{"compound": "Ca₄PtBi", "space_group": "C2/c, No. 15", "method": "r2SCAN", "states at Fermi level with spin-orbit coupling [per eV per atom]": 0.59}